We ran r2SCAN+rVV10 on Cs2HgS2 in Pbam, orthorhombic and found that its distance to the next valence band is 0.00 eV.

When Rb3ZrSe3 in C2/m, monoclinic is calculated with r2SCAN+rVV10, the distance to the next valence band is 2.37 eV.

When Rb2GeCl5F in I4mm, tetragonal is calculated with r2SCAN+rVV10, the distance to the next valence band is 0.10 eV.

When Cs3PmTm2Te6 in C2/m, monoclinic is calculated with r2SCAN+rVV10, the distance to the next valence band is 0.00 eV.